According to SevenNet-0 (machine-learned potential), the neutral Nb(Hf) defect (site 4 of 4) in Hf4NbCN4 (Cm) (30-atom cell, from the pure elements) has a formation energy E_f of 1.43 eV. At the MS-PBEl level, Ba2GeO4 (001) (I4/mmm) (12.9 Å film) shows an IP of 2.84 eV. At the PET-OMAD-S (machine-learned potential) level, the neutral Ca(Au) defect in CaAuZn2Ge (I4mm) (25-atom cell, from the pure elements) shows a formation energy E_f of 1.88 eV. According to HSE06 hybrid DFT, Li2B4O7 (I4_1cd) has a calculated largest energy gap near the Fermi level of 7.501 eV and a calculated energy gap between occupied and unoccupied states of 7.501 eV. In experiments on Li2B4O7 (I41cd), the optical gap is 7.3 eV (absorption edge). According to HSE06 hybrid DFT, a neutral Se vacancy (next to 2 Cr, 1 Cu and 1 Sb) in Cu2Cr3SbSe8 (R-3m) (28-atom cell) has a total spin magnetic moment of the cell of 17.72 Bohr magnetons and a largest local spin magnetic moment μ_spin of 3.213 Bohr magnetons. At the r2SCAN meta-GGA level, a (11-20) slab of W2Al (about 13 Å thick ({110} on the underlying cubic axes), with Ge for the outermost Al) shows a workfunction of 4.72 eV. At the r2SCAN meta-GGA level, ScVAu4 (101) (P4/mmm) (12.8 Å film) shows a workfunction of 4.71 eV. At the DFT-LDA level, Pt4SeS3 (Pm-3m) (remark: doubtful: it includes the strain energy of another functional's geometry) shows a ΔH_mix relative to PtS (Fm-3m) and PtSe (Fm-3m) of 29.33 meV atom⁻¹. According to HSE06 hybrid DFT, CoPd2 (I4/mmm) (remark: doubtful: it includes the strain energy of another functional's geometry) has an enthalpy of formation of -0.36 eV atom⁻¹. At the BLYP level, a neutral Ta-on-W antisite (site 1 of 2) in TaNb3W2C3 (P3m1) (36-atom cell, from the pure elements) (remark: doubtful: it includes the strain energy of another functional's geometry) shows a formation energy E_f of -0.67 eV. At the HSE06 hybrid DFT level, the Ga(In) defect in NbIn (I4/mmm) (1 in 12) (remark: doubtful: the cells may differ in a second way, such as a distortion that only some of them made, so their differences needn't come from the stated change) shows a substitution energy E_sub of -0.28 eV. According to HSE06 hybrid DFT, Cs5CuSb2 (10-10) (R-3m) (9.2 Å film) (remark: doubtful: the gap is so narrow that the bands may be crossed or inverted) has a calculated energy gap of 0.08 eV. According to HSE06 hybrid DFT, CaZn2GaAl (100) (Imm2) (12.2 Å film) (remark: doubtful: it includes the strain energy of another functional's geometry) has a surface energy γ of 1.08 J m-2. According to r2SCAN meta-GGA, Pd6ZnSi (I4/mmm) has a lattice parameter along the a axis of 4.069 Å, a c lattice constant of 13.77 Å, a ρ_calc of 10.67 g/cm³, an average nearest-neighbor distance ⟨dNN⟩ of 2.597 Å and a closest atom–atom distance of 2.530 Å. At the optB88-vdW level, the neutral O(i) defect in Nb15In (Pm-3m) (32-atom cell) shows a density of electronic states g(E) within roughly 0.4 eV on either side of the Fermi level of 1.017 states/eV per atom. At the HSE06 hybrid DFT level, IrPtCo6Si4 (Pm) (remark: doubtful: it includes the strain energy of another functional's geometry) shows an enthalpy of formation of -0.38 eV atom⁻¹. According to r2SCAN+D3(BJ)-ATM, the Ga(Cd) defect (site 4 of 4) in Cd4HgSeTe4 (Cm) (1 in 12) (remark: doubtful) has a substitution energy E_sub of 1.00 eV. According to PET-OMat-S (machine-learned potential), TaCo4Ga3 (100) (I4/mmm) (8.2 Å film) has a surface energy γ of 1.55 J m-2. According to r2SCAN+rVV10, the As(S) defect (site 4 of 4) in Y2MnS4 (Cmc2_1) (1 in 16) (remark: not the ground state; doubtful: it includes the strain energy of another functional's geometry) has a substitution energy E_sub of 2.95 eV. According to HSE06+D3(BJ), a 2D sheet of VSn2S5Se (Cm) (1 layer) has a magnetization M of 0.11 μB per atom. At the HSEsol level, ZnSeF (100) (C2) (10.2 Å film) shows an E_vac − E_CBM of 4.12 eV. At the HSE06 hybrid DFT level, MnCo3Se4 (P-43m) shows a largest local spin magnetic moment μ_spin of 4.376 Bohr magnetons. At the HSE06 hybrid DFT level, GdBi (001) (Fm-3m) (15.7 Å film) (remark: doubtful: it includes the strain energy of another functional's geometry) shows a surface energy γ of 0.49 J m-2. At the HSE06 hybrid DFT level, Tl2TeCl2Br4 (C2/m) shows a lattice parameter along the a axis of 12.96 Å, a unit cell dimension b of 7.642 Å, a c lattice constant of 7.733 Å, a ρ_calc of 4.976 g/cm³, an average nearest-neighbor distance ⟨dNN⟩ of 2.788 Å and a β angle of the conventional unit cell of 126.1 deg.